compound	space group	method	remark	magnetic moment [μB/atom]
GaMoO3	P21/m, No. 11	DFT (LDA)	not the ground state	0.00
RuK2O2F	P-3m1, No. 164	LDA+SOC	-	0.07